Calculated properties

Compound & Space group & Case & Theory & Result \\
\hline
monoclinic YGaN$_{2}$ & P2/m & - & r²SCAN & density 6.357 g/cm³; mean distance to the nearest neighbour 2.201 Å; lattice constant a 5.629 Å; lattice constant b 3.251 Å; lattice constant c 7.995 Å; β of the conventional cell 91.71 ° \\
orthorhombic LaSbO$_{4}$ & Cmmm & - & r²SCAN & density 6.042 g/cm³; mean distance to the nearest neighbour 2.055 Å; lattice constant a 7.214 Å; lattice constant b 7.495 Å; lattice constant c 3.301 Å; mean distance from the La site to its 6 nearest neighbours 2.388 Å \\
Si2GeGa & Cm & - & r²SCAN & density 4.249 g/cm³; mean distance to the nearest neighbour 2.411 Å; lattice constant a 6.605 Å; lattice constant b 4.596 Å; lattice constant c 5.529 Å; β of the conventional cell 112.4 ° \\
orthorhombic BaCu$_{2}$Si & Pmmn & - & r²SCAN & density 5.751 g/cm³; mean distance to the nearest neighbour 2.613 Å; lattice constant a 4.195 Å; lattice constant b 6.622 Å; lattice constant c 6.080 Å; mean distance from the Cu site to its 6 nearest neighbours 2.456 Å \\
triclinic AlBr$_{2}$I & P-1 & at 6 GPa & r2SCAN+D3(BJ) & density 4.938 g/cm³; mean distance to the nearest neighbour 2.337 Å; shortest distance from I to its first shell of neighbours 2.531 Å; longest distance from I to its first shell of neighbours 2.531 Å; change in volume -30.01 % \\
monoclinic MoAl & Cm & - & r²SCAN & density 6.711 g/cm³; mean distance to the nearest neighbour 2.675 Å; lattice constant a 9.321 Å; lattice constant b 3.347 Å; lattice constant c 6.198 Å; β of the conventional cell 109.3 ° \\
rhombohedral Be$_{3}$CdSeTe$_{3}$ & R3m & - & r²SCAN & density 5.184 g/cm³; mean distance to the nearest neighbour 2.419 Å; lattice constant a 4.051 Å; lattice constant c 40.65 Å; mean distance from the Cd site to its 4 nearest neighbours 2.747 Å \\
tetragonal CuAuGaBO$_{4}$ & I-4 & - & r²SCAN & density 7.942 g/cm³; mean distance to the nearest neighbour 1.725 Å; lattice constant a 4.743 Å; lattice constant c 7.528 Å; mean distance from the Au site to its 4 nearest neighbours 2.364 Å \\